low cristobalite (SiO2) | MACE-MPA-0 (machine-learned potential) | energy relative to the P6422 structure -12.19 meV/atom